LAK on r2SCAN geometries predicts that an In atom (bonded to 5 O; 3.95 Å from the defect) at an O vacancy holding one H (charge -1; as H on metal; the missing O was bonded to 2 In and 1 Zn; nearest metals In at 1.5 Å, In at 1.8 Å, Zn at 2.1 Å, Ga at 3.3 Å and Zn at 3.5 Å) in amorphous InGaZnO4 of low density (5.24 g/cm³) (remark: such values missed their lab check, which had only other elements; a learned potential made the glass; it may ionize in a larger cell; metals trap two of the electrons, and in HSE06 such forms are almost never as stable as charge +1) has a ¹¹⁵In NQCC (C_Q) of -323 MHz.